Formula; Space group; Functional; Remark; Formation energy referenced to the R-3m phases of Bi2Se2Te and Bi2S2Te [meV per atom]
Bi4Se3STe2; Pm; OFR2; doubtful: it includes the strain energy of another functional's geometry; 0.414